Simulation summary

Q: What does r2SCAN on r2SCAN+rVV10 geometries give for a surface Ru atom (bonded to O and 9 Ru, and to 2 C of the adsorbate; 1.0 Å below the adsorbate-free surface's top heavy atom) beside intact adsorbed 3-hexyne on (2×2)-O_hcp/Ru(0001) at θ_O = 0.25 (coverage 0.99 per nm²)?
A: The ground-state Bader charge of Ru is 0.35 e and the net Bader charge of the core-ionized ruthenium atom, core-hole charge included is 0.03 e.

Q: What does r2SCAN on r2SCAN+rVV10 geometries give for a surface Ru atom (bonded to 6 Al and 4 Ru, and to Ga of the adsorbate; level with the adsorbate-free surface's top heavy atom) beside reacted GaCl3 (split into ClGa (on Ru) and 2 × Cl (on Al and Ru)) on bare RuAl(110) (coverage 1.00 per nm²) (remark: other products may be lower)?
A: The ground-state Bader charge of Ru is -1.91 e and the net Bader charge of the core-ionized ruthenium atom, core-hole charge included is -1.75 e.